Simulation summary

We ran r²SCAN+rVV10 on Tl2BeSnTe4 [I-42m] and found that its electron DOS mass mde is 0.81 m₀, its NC (300 K) is 1.8e+19 per cm³, its energy separation between the two lowest conduction bands is 0.61 eV, its mh* is 0.52 m₀, its valence band DOS mass is 0.99 m₀ and its valence-band effective DOS at 300 K is 2.5e+19 per cm³.
When Au14ZnGa [Cmmm] is calculated with DFT (r2SCAN), the CIE L* is 83, the CIELAB a* is 10, the b* is 16 and the chroma C* is 19.
We ran DFT (r2SCAN) on HfTiCu2 [Pmmn] and found that its orbital-resolved DOS at EF for Hf 5d (eV⁻¹ per Hf atom) is 0.78, its orbital-resolved DOS at EF for Ti 3d (eV⁻¹ per Ti atom) is 0.70 and its orbital-resolved DOS at EF for Cu 3d (eV⁻¹ per Cu atom) is 0.099.
We ran DFT (r2SCAN) on ScZr2Zn [I4/mmm] and found that its bare conduction-electron plasma energy Ep is 2.71 eV, its minimum principal-axis bare plasma energy ħω_p,min is 1.74 eV, its lowest plasmon energy is 14.84 eV, its plasmonic FOM (−Re ε/Im ε) at 633 nm is 0.25, its solar absorptance at zero transmittance is 40 % and its daylight transmittance of a 10 nm film is 27 %.